| Compound | Space group | Case | Method | Remark | Result |
|---|---|---|---|---|---|
| Ba₃SSe₂ | P3̄m1, #164 | - | GGA-PBEsol | - | lowest ω_opt(Γ) (< 0 if imaginary) 61.77 cm⁻¹; ε_∞ (isotropic average) 5.339; Tr(κ_L)/3 at 300 K 4.535 W/m·K; lattice thermal conductivity perpendicular to the c axis at 300 K 4.465 W/m·K; κ_L,c(300 K) 4.675 W/m·K; isotopically pure lattice thermal conductivity κ_pure at 300 K, averaged over x, y and z 4.586 W/m·K |
| Ga4Ge4TeS3 | Pm | - | rVV10 | - | average distance between Te and its 3 nearest neighbours 2.684 angstrom; average distance between S and its 3 nearest neighbours 2.445 angstrom |
| Cs2Rb2TeHI | Imm2 | - | rev-vdW-DF2 | - | theoretical E_gap 1.77 eV |
| CuAg₂SnTe₄ | I4̄2m, #121 | - | MACE-MPA-0 (machine-learned potential) | without LO-TO splitting | highest phonon wavenumber at q = 0 (without LO–TO splitting) 157 cm⁻¹ |
| CaClI | C2/m, #12 | under uniaxial strain of -1.5% in the [001] direction | rVV10 | - | elastic strain energy 0.748 meV/atom; uniaxial stress (tension positive) -0.470 GPa |
| MgScIrNi | F-43m | - | HSE | - | electronic DOS in a window of about ±0.2 eV centered on the Fermi energy 0.279 states/eV per atom; mean Fermi velocity ⟨v_F⟩ 5.213 10⁵ m/s; arithmetic mean of the Voigt and Reuss shear moduli 47.41 GPa; Hill-averaged Young's modulus 127.4 GPa; elastic stiffness constant C11 165.7 GPa; elastic stiffness constant C12 121.3 GPa |
| KIrSe₂ | R3̄m, #166 | - | r²SCAN | - | electron band mass 0.34 m_0 |
| CaYNi₂As₂ | P3̄m1, #164 | - | GGA-PBEsol | - | volume 18.2 Å³/atom |